Within r2SCAN+rVV10, Cs$_3$KAg$_2$H$_6$ in P$\bar{3}$m1 is found to have a computed direct gap E$_g$^dir of 2.73 eV.